DFT results

formula & space group & theory & magnetic moment per atom [μB/atom] \\
\hline
Na2MgSi & P63/mmc & HSE06+D3 & 0.00 \\
I$_{6}$PtTl$_{2}$ & P2$_{1}$/c & r2SCAN+rVV10 & 0.00 \\